Calculated properties

Compound & Case & Method & Remark & Quadrupole coupling C_Q of ¹⁷O [MHz] & Field-gradient asymmetry η \\
\hline
amorphous InGaZnO$_4$ & O atom (bonded to 3 Ga; 2.53 Å from the defect) at interstitial H (charge +1; as a hydroxyl; nearest metals Ga at 2.6 Å, In at 2.6 Å, Zn at 2.6 Å, Zn at 2.9 Å and Ga at 3.2 Å) & DFT-r2SCAN & such values missed their lab check; a learned potential made the glass; includes a lasting rearrangement of the glass & 6.15 & 0.14 \\